Calculated properties

formula  case  theory  average bond distance between Mn and the carboxyl O of the ligand [Å]  mean Mn–N_amine distance [Å]  average Mn–Ow bond distance [Å]  number of hydrogen bonds accepted from the solute by outer-shell water molecules  number of solute–outer water hydrogen bonds with the solute as acceptor
aqueous [Mn(C₁₀H₁₂N₂O₈)(H₂O)]²⁻ ion  pentagonal bipyramidal, sextet, ligand bound by 2 amine N and 4 carboxyl O; ligand, in any protonation state: ethylenediaminetetraacetate  B3LYP-D4/C-PCM with 12 explicit outer waters  2.224  2.436  2.291  1  12